Calculated properties

Ba4As [Cm, #8] | r²SCAN+rVV10 | elastic constant C44 5.7 GPa | elastic constant C55 4.5 GPa | elastic constant C66 7.2 GPa | elastic constant C15 -4.2 GPa | elastic constant C25 0.6 GPa | elastic constant C35 4.5 GPa
CaLaPt4 [F-43m] | r2SCAN meta-GGA | bulk elastic modulus 152 GPa
ScZrTi [P-3m1] | r2SCAN meta-GGA | magnitude of e²qQ/h at the Zr site 20.5 MHz | frequency of the uppermost Zr NQR line 6.15 MHz | V_zz(Ti) 2.81 ×10²¹ V/m² | η_Q(Ti) 0.00 | magnitude of e²qQ/h at the Ti site 16.8 MHz | frequency of the uppermost Ti NQR line 3.59 MHz
Ba2FeScO6 [Fm-3m, #225] | HSE06 hybrid DFT | theoretical E_gap 2.2 eV
Ba4Ag3Au [Pm, #6] | r2SCAN meta-GGA | bulk elastic modulus 26 GPa
Sc5As2Se2 [Cmce, #64] | r2SCAN meta-GGA | formation energy per atom -1.4 eV atom⁻¹
AuAsTe [Cm, #8] | r²SCAN+rVV10 | bulk elastic modulus 40 GPa
Ti2RhSn [P4/mmm] | r2SCAN meta-GGA | density of states at the Fermi energy including spin-orbit interaction 0.59 per eV per atom
SrPdO(AsO4) [C2/c] | r2SCAN meta-GGA | 2p-projected electron count per O site in the occupied bands 5.0 | O 2p-band center vs. VBM (occupied states) -2.98 eV
Sc6SnS4 [Cmcm, #63] | r2SCAN meta-GGA | bulk elastic modulus 94 GPa
La4AlGe [F-43m] | r2SCAN meta-GGA | minimum lanthanum–germanium bond distance d_min 3.04 Å | first-neighbor distance r(Al–Al) 3.06 Å | minimum lanthanum–aluminum bond distance d_min 3.41 Å
YbRhO3 [Cmcm, #63] | r2SCAN meta-GGA | density of states at the Fermi energy including spin-orbit interaction 0.59 per eV per atom
Dy5Ge3B [P6_3/mcm, #193] | r2SCAN meta-GGA | formation energy per atom -0.8 eV atom⁻¹
K4Er(P3O9)2Cl·3H2O [P63/m] | r2SCAN meta-GGA | electron effective mass in the ab plane 0.54 mₑ | m_e* along c 0.57 mₑ
Sr4Au2Bi5 [P2/m, #10] | r²SCAN+rVV10 | average volume of strontium atoms by Bader partitioning 20.0 Å^3 | average volume of gold atoms by Bader partitioning 30.2 Å^3 | average volume of bismuth atoms by Bader partitioning 40.4 Å^3
RbPb2PuO6 [R3, #146] | r²SCAN+U | V_zz(Rb) 3.95 ×10²¹ V/m² | η_Q(Rb) 0.00 | magnitude of e²qQ/h at the Rb site 12.8 MHz | frequency of the uppermost Rb NQR line 6.38 MHz